GdFe2Ge2 in I4/mmm was studied in PBE, where its crystallographic density Dx equals 8.420 g/cc, its mean nearest-neighbor separation equals 2.501 angstrom, its a-axis length equals 4.023 angstrom, its unit-cell parameter c equals 10.10 angstrom and its mean Fe-site bond distance (CN = 4) equals 2.343 angstrom. Measurements on it find a = 3.989 Å (ThCr2Si2 type, powder, X-ray diffraction).
Within PBE, InAu2Sb3 in P3m1 is found to have a crystallographic density Dx of 7.595 g/cc, a mean nearest-neighbor separation of 2.719 angstrom, an a-axis length of 4.544 angstrom, a unit-cell parameter c of 10.69 angstrom and a mean Au-site bond distance (CN = 4) of 2.704 angstrom.
Ga4As3N in P-43m was studied in PBE, where its crystallographic density Dx equals 5.304 g/cc, its mean nearest-neighbor separation equals 2.234 angstrom, its a-axis length equals 5.452 angstrom and its mean N-site bond distance (CN = 4) equals 2.099 angstrom.
Within PBEsol, ZrTi3Si4 in Pmm2 is found to have a crystallographic density Dx of 4.731 g/cc.
GeMnO3 in R-3 was studied in rev-vdW-DF2, where its crystallographic density Dx equals 4.450 g/cc, its mean nearest-neighbor separation equals 1.908 angstrom, its a-axis length equals 4.854 angstrom, its unit-cell parameter c equals 19.26 angstrom and its mean Mn-site bond distance (CN = 6) equals 1.896 angstrom. As measured, GeMnO3 (orthopyroxene (enstatite type), Pbca) has a density of 4.777 g/cm³ (X-ray lattice constants).
Mg3Zn3S5Se in P3m1 was studied in PBEsol, where its crystallographic density Dx equals 4.130 g/cc, its mean nearest-neighbor separation equals 2.554 angstrom, its a-axis length equals 3.640 angstrom, its unit-cell parameter c equals 17.81 angstrom and its mean Zn-site bond distance (CN = 6) equals 2.545 angstrom.
Within PBEsol, ordered In0.5Al1.5O3 in Pm is found to have a crystallographic density Dx of 3.338 g/cc, a mean nearest-neighbor separation of 1.759 angstrom, an a-axis length of 4.670 angstrom, a b-axis length of 3.103 angstrom, a unit-cell parameter c of 10.02 angstrom and a lattice parameter β (conventional cell) of 91.12 degrees.
Within PBEsol, Na2HfVO4 in P4/mmm is found to have a crystallographic density Dx of 6.877 g/cc, a mean nearest-neighbor separation of 2.113 angstrom, an a-axis length of 4.404 angstrom, a unit-cell parameter c of 4.226 angstrom and a mean Na-site bond distance (CN = 6) of 2.172 angstrom.
PbGeSSe in R3m was studied in PBEsol, where its crystallographic density Dx equals 6.864 g/cc, its mean nearest-neighbor separation equals 2.780 angstrom, its a-axis length equals 4.032 angstrom, its unit-cell parameter c equals 20.15 angstrom and its mean Ge-site bond distance (CN = 6) equals 2.770 angstrom.
Pb6SiC3 in R3m was studied in rev-vdW-DF2, where its crystallographic density Dx equals 9.639 g/cc, its mean nearest-neighbor separation equals 2.351 angstrom, its a-axis length equals 3.435 angstrom, its unit-cell parameter c equals 66.13 angstrom and its first-shell ⟨d⟩ at the Pb site equals 2.456 angstrom.
RbHS in P21/m was studied in PBEsol, where its crystallographic density Dx equals 2.584 g/cc, its mean nearest-neighbor separation equals 1.910 angstrom, its a-axis length equals 4.546 angstrom, its b-axis length equals 5.039 angstrom, its unit-cell parameter c equals 6.805 angstrom and its lattice parameter β (conventional cell) equals 102.2 degrees.
Hg5STe4 in R3m was studied in PBEsol, where its crystallographic density Dx equals 7.841 g/cc, its mean nearest-neighbor separation equals 2.738 angstrom, its a-axis length equals 4.526 angstrom, its unit-cell parameter c equals 55.35 angstrom and its mean Hg-site bond distance (CN = 4) equals 2.773 angstrom.
Within r2SCAN, Ac2ZnSn in Fm-3m (biaxially strained by +1% in the (001) plane) is found to have a crystallographic density Dx of 8.111 g/cc, a mean nearest-neighbor separation of 3.488 angstrom, a shortest Sn–X distance (X in the first shell) of 3.488 angstrom, a longest Sn bond length in the first coordination shell of 3.488 angstrom and a strain perpendicular to the (001) plane of -1.193 %.
TiNbCo4 in F-43m (-0.75% biaxial strain in the (001) plane) was studied in PBE, where its crystallographic density Dx equals 8.431 g/cc, its mean nearest-neighbor separation equals 2.474 angstrom, its shortest Nb–X distance (X in the first shell) equals 2.757 angstrom, its longest Nb bond length in the first coordination shell equals 2.888 angstrom and its strain perpendicular to the (001) plane equals 0.670 %.
Mn2OTe in R-3m was studied in PBEsol, where its crystallographic density Dx equals 6.991 g/cc, its mean nearest-neighbor separation equals 2.359 angstrom, its a-axis length equals 3.480 angstrom, its unit-cell parameter c equals 17.22 angstrom and its mean O-site bond distance (CN = 6) equals 2.214 angstrom.
NdMnO3 in Pm-3m was studied in PBEsol (remark: not the ground state), where its crystallographic density Dx equals 7.553 g/cc, its mean nearest-neighbor separation equals 2.051 angstrom, its a-axis length equals 3.788 angstrom and its mean Mn-site bond distance (CN = 6) equals 1.894 angstrom.